{"formula": "CaAg₂", "sg": "Imma", "xc": "r2SCAN + spin-orbit coupling + Boltzmann transport", "remark": "the same calculation in r2SCAN missed its lab check", "phonon-limited resistivity at 295 K (along a) [μΩ cm]": 5.75, "phonon-limited resistivity at 295 K (along b) [μΩ cm]": 10.6, "phonon-limited resistivity at 295 K (along c) [μΩ cm]": 8.09, "phonon-limited resistivity at 295 K (averaged over directions) [μΩ cm]": 7.66}